Calculated properties

LuFeCo [Imma] was studied in r2SCAN meta-GGA, where its E<sub>f</sub> equals -0.2 eV per atom.

TaNbBC [No. 63] was studied in r2SCAN meta-GGA, where its net magnetic moment μ equals 0.0 μB per atom.